The initial uptake of MoCl5 after the inhibitor ethanol (100 Pa; a layer with a one-molecule gap in each cell wherever it stays) on bare Mo(110) against SiOCH (modelled by methylated amorphous SiO2 with 2.8 Si-CH3 and 1.4 OH per nm²) (precursor partial pressure 10 Pa) was studied in transition-state theory on rev-vdW-DF2//r2SCAN+rVV10 (no better than guessing on published processes) (remark: this method missed its lab check on sticking probabilities; first steps on ideal surfaces, not a film's selectivity; one patch of a glass that a learned potential made; the slab may have a lower form; this approach missed its lab check on selectivity; uptake on Mo(110) is rough; uptake on SiOCH is rough), where its log10 of the relative uptake rate on Mo(110) versus SiOCH at 250 °C equals 4.2, its log10 of the relative uptake rate on Mo(110) versus SiOCH at 400 °C equals 4.3 and its log10 of the relative uptake rate on Mo(110) versus SiOCH at 550 °C equals 4.4.